Calculated properties

Calculations on a dilute Sn solute in L12 Mn3Ge (space group Pm-3m) with r2SCAN (remark: it replaces Ge; with a chemical potential of -0.48 eV for the replaced atom) yield an impurity solution energy relative to its pure element of 0.12 eV.
With r2SCAN, we obtain for a dilute Mn solute in TiAl3 (space group I4/mmm) (remark: it replaces Ti; with a chemical potential of -1.75 eV for the replaced atom) an impurity solution energy relative to its pure element of -0.58 eV.